According to transition-state theory on r²SCAN+rVV10 (no better than guessing on published processes), the initial uptake of tricarbonyl(trimethylenemethane)ruthenium after the inhibitor 1,2,4-triazole (100 Pa; a full layer wherever it stays) on bare Ru(0001) vs. methylated a-SiO<sub>2</sub> as a SiOCH model (2.8 nm⁻² Si-CH<sub>3</sub>, 1.4 nm⁻² OH) (p<sub>precursor</sub> = 10 Pa) (remark: this method missed its lab check on sticking probabilities; first steps on ideal surfaces, not a film's selectivity; one patch of a glass that a learned potential made; the limits are for a further step that takes 1 s or no time; the slab may have a lower form; this approach missed its lab check on selectivity; uptake on Ru(0001) may be too high; uptake on SiOCH may be too low) has a lower bound on the base-10 logarithm of the uptake rate on Ru(0001) relative to SiOCH at 250 °C of 3.1, a lower bound on the base-10 logarithm of the uptake rate on Ru(0001) relative to SiOCH at 350 °C of 0.5, an upper limit of the log10 uptake-rate ratio Ru(0001)/SiOCH at 250 °C of 4.5 and an upper limit of the log10 uptake-rate ratio Ru(0001)/SiOCH at 350 °C of 6.3.